Compound & Space group & System & Method & Result \\
\hline
Co$_{6}$HfGe$_{3}$Si$_{3}$ & P$\bar{6}$m2 & +1.5% strain along the [11$\bar{2}$0] axis, no transverse cell relaxation & MACE-MPA-0 (machine-learned potential) & energy difference ΔE with respect to the unstrained lattice 2.731 meV atom⁻¹; longitudinal stress in uniaxial tension (+) or compression (−) 4.495 GPa \\
Sn$_{3}$Ti$_{2}$O$_{10}$ & Cmmm & - & HSE06 & theoretical smallest direct gap 3.315 eV \\
Ni$_{2}$Pt$_{3}$MnFe$_{2}$ & Cmmm & - & SevenNet-0 (machine-learned potential) & enthalpy of formation -0.12 eV/atom \\
Mn2P2S3Te3 & - & sheet, +2% biaxial strain in its plane & PBE & theoretical band gap 0.00 eV \\
Mo$_{2}$TiSe$_{6}$ & - & ultrathin sheet, constrained to the TiMo$_{2}$S$_{6}$ lattice & PBE & electron work function 4.95 eV \\
AlGaSc$_{2}$O$_{6}$ & R3 & - & PBEsol & hole effective mass m$_{h}$* harmonically averaged over directions 1.906 m_0 \\
VHfN$_{2}$ & P$\bar{3}$m1 & - & r2SCAN & net magnetic moment μ 0.41 μB/atom \\
Al$_{3}$B$_{5}$N$_{8}$ & Pm & P = 2 GPa & PBE+D3(BJ) & cell volume per atom 9.2 A^3/atom \\